hybrid DFT (HSE06) gives a strontium dopant on a lanthanum site (next to 4 Al and 7 Ga) in La3Ga3Al (space group P-1, No. 2) (sublattice concentration 1/12) a N(E) within ~0.4 eV of E_F of 0.574 states/eV per atom. DFT (r2SCAN) predicts that a neutral hydrogen vacancy in fcc VH2 (24-atom simulation cell) has a N(E) within ~0.4 eV of E_F of 0.497 states/eV per atom. DFT-PBEsol predicts that a neutral Sr vacancy in Sr2Ir4ZnSn3 (space group P-4m2) (30-atom cell) has a N(E) within ~0.4 eV of E_F of 0.419 states/eV per atom. r2SCAN+rVV10 predicts that CrPd2Au (space group P4/mmm, No. 123) has a N(E) within ~0.4 eV of E_F of 0.860 states/eV per atom, a spin polarization near E_F of 58.53 % and a highest spin moment of any atom of 3.630 Bohr magnetons.